clean Si(100) (p(2×2), buckled dimers), one impact of a neutral 35 eV Ar atom, incident along the normal, on a line that passes 1.79 Å from Si at the top and 0.84 Å from Si 1.4 Å below the top, slab at 0 K, at the moment of the greatest force on the projectile / r²SCAN molecular dynamics (remark: one trajectory, not a mean) / force felt by the impacting particle 26.7 eV/Å / internuclear distance between the projectile and the closest Si atom 1.62 Å / instantaneous penetration depth of the projectile from the topmost host atom (negative above it) 0.41 Å / projectile kinetic energy 18.88 eV